With N12, we obtain for B1 TaC (uniaxial ε_[111] = +3%, ε⊥ = 0) a lowest optical phonon at the zone centre (negative if imaginary) of 555.6 cm⁻¹.
Calculations on Al2ZnW (I-4m2) (-2% isotropic strain within the (001) plane) with DFT-HSE06 yield a lowest optical phonon at the zone centre (negative if imaginary) of 140.0 cm⁻¹.
Calculations on MoTiS2Te2 (P3m1) with r²SCAN+D3(BJ) yield a lowest optical phonon at the zone centre (negative if imaginary) of 24.74 cm⁻¹.
Calculations on ZrTiPd2Si4 (P4mm) with DFT-PBEsol yield a lowest optical phonon at the zone centre (negative if imaginary) of 117.0 cm⁻¹, a resistivity from phonons at 300 K (in the basal plane) of 36.22 μΩ cm, a resistivity from phonons at 300 K (along c) of 65.71 μΩ cm, an electron-phonon coupling constant λ of 0.411 and an electrons' mean free path at 300 K of 4.460 nm.
With DFT-r2SCAN, we obtain for Ra4SbP3H4 (R3m) a lowest optical phonon at the zone centre (negative if imaginary) of 37.67 cm⁻¹.
With EAM (force field), we obtain for Au4Ag3 (I4/mmm) a lowest optical phonon at the zone centre (negative if imaginary) of 33.82 cm⁻¹.
Calculations on Al5InN6 (P31m) with DFT-r2SCAN yield a lowest optical phonon at the zone centre (negative if imaginary) of 177.2 cm⁻¹, a mean lattice thermal conductivity at 300 K of 83.65 W/(m K), a lattice thermal conductivity along the c axis at 300 K of 88.30 W/(m K) and a mean lattice thermal conductivity at 300 K with a single isotope of each element of 83.91 W/(m K).
With DFT-r2SCAN, we obtain for AgLaSSe (R-3m) a lowest optical phonon at the zone centre (negative if imaginary) of 28.97 cm⁻¹.
Calculations on Zn3Hg2Cd3S8 (P3m1) (-3% (0001) biaxial strain, out-of-plane dimension fixed) with DFT-HSE06 yield a lowest optical phonon at the zone centre (negative if imaginary) of 16.46 cm⁻¹.
Calculations on PdKRbBr4 (Pmmm) (at 6 GPa) with DFT-r2SCAN yield a lowest optical phonon at the zone centre (negative if imaginary) of 78.98 cm⁻¹.
Calculations on B4N2PAs (P3m1) (at 12 GPa) with DFT-r2SCAN yield a lowest optical phonon at the zone centre (negative if imaginary) of 137.3 cm⁻¹.
With GAM, we obtain for ZnHgS2 (I-42d) (at 4.5 GPa) a lowest optical phonon at the zone centre (negative if imaginary) of 38.11 cm⁻¹.